{"compound": "LuHf2Nb3In2", "space_group": "P4/mmm", "method": "r²SCAN+rVV10", "ΔE_f [eV atom⁻¹]": -0.2}
{"compound": "AcAlO4Sr", "space_group": "I4mm", "method": "r2SCAN", "ΔE_f [eV atom⁻¹]": -3.4}
{"compound": "AsGa3S2", "space_group": "P3m1", "method": "r2SCAN", "ΔE_f [eV atom⁻¹]": -0.6}
{"compound": "Mg2TlPb", "space_group": "Fm-3m", "method": "r2SCAN", "ΔE_f [eV atom⁻¹]": -0.1}
{"compound": "Li2Sb", "space_group": "Pmmn", "method": "r2SCAN", "ΔE_f [eV atom⁻¹]": -0.7}
{"compound": "ClTe2", "space_group": "Cmcm", "method": "r²SCAN+D4", "ΔE_f [eV atom⁻¹]": -0.3}
{"compound": "AuNTa2", "space_group": "P-6m2", "method": "r2SCAN", "ΔE_f [eV atom⁻¹]": -0.6}
{"compound": "NZr3", "space_group": "P6322", "method": "r2SCAN", "ΔE_f [eV atom⁻¹]": -1.0}
{"compound": "CoO6SbSr2", "space_group": "Fm-3m", "system": "non-spin-polarized", "method": "r²SCAN+U", "ΔE_f [eV atom⁻¹]": -2.2}
{"compound": "BePd3Sc", "space_group": "Pm-3m", "method": "r2SCAN", "ΔE_f [eV atom⁻¹]": -0.6}
{"compound": "LiAg2Ge", "space_group": "Fm-3m", "method": "r2SCAN", "ΔE_f [eV atom⁻¹]": -0.1}
{"compound": "Ga2Mg2O5", "space_group": "P21", "method": "r2SCAN", "ΔE_f [eV atom⁻¹]": -2.4}
{"compound": "BiPbTl", "space_group": "P-6m2", "method": "r2SCAN", "ΔE_f [eV atom⁻¹]": 0.0}
{"compound": "Cs2F6RbY", "space_group": "Fm-3m", "method": "HSE06", "ΔE_f [eV atom⁻¹]": -3.4}
{"compound": "LaRu3Si2", "space_group": "P6/mmm", "method": "r2SCAN", "ΔE_f [eV atom⁻¹]": -0.7}
{"compound": "NaRhSr2", "space_group": "R-3m", "method": "r2SCAN", "ΔE_f [eV atom⁻¹]": 0.0}
{"compound": "KO4VZn", "space_group": "I-4", "method": "r2SCAN", "ΔE_f [eV atom⁻¹]": -2.3}
{"compound": "Mg3N3NbO", "space_group": "Cm", "method": "r²SCAN+rVV10", "ΔE_f [eV atom⁻¹]": -1.7}
{"compound": "H3BO3", "space_group": "R-3", "method": "r²SCAN+rVV10", "ΔE_f [eV atom⁻¹]": -1.6, "experiment": "H3BO3 (P-1): formation enthalpy -1094 kJ/mol, or -1.62 eV/atom"}
{"compound": "CS2Ta2", "space_group": "R3m", "method": "PBE", "ΔE_f [eV atom⁻¹]": -0.7}
{"compound": "NaCa3Rh3H12", "space_group": "R-3m", "method": "r2SCAN", "ΔE_f [eV atom⁻¹]": 0.2}
{"compound": "InPo", "space_group": "Fm-3m", "method": "r2SCAN", "ΔE_f [eV atom⁻¹]": -0.3}
{"compound": "inverse spinel Mg2O4Ti", "space_group": "Imma", "method": "r2SCAN", "ΔE_f [eV atom⁻¹]": -3.1, "experiment": "Mg2O4Ti (Fd-3m): formation enthalpy -2164 kJ/mol (298 K)"}
{"compound": "YAuO2", "space_group": "R-3m", "method": "HSE06", "ΔE_f [eV atom⁻¹]": -2.3}